With HSE06 hybrid DFT, we obtain for the (10-10) Mn2BaF6 surface (space group P-31m) (top layer a half layer of BaF2, then Mn, from the bulk band edges) a valence band maximum below the vacuum level of 6.32 eV.
With r²SCAN+rVV10, we obtain for the (110) BeHgTe2 surface (space group I-42d) (top layer Te, then HgBe, from the bulk band edges) a valence band maximum below the vacuum level of 5.25 eV.
Calculations on the (101) Sr3BCNCl2 surface (space group Pnma) (top layer a half layer of Sr, then C, a half layer of Sr and Cl, from the bulk band edges) with HSE06 hybrid DFT yield a valence band maximum below the vacuum level of 3.43 eV.
Calculations on the (01-15) Ru3Hf2Sb2 surface (space group R3m) (top layer Ru, then Hf and Ru, from the bulk band edges) with HSE06 hybrid DFT yield a valence band maximum below the vacuum level of 3.82 eV.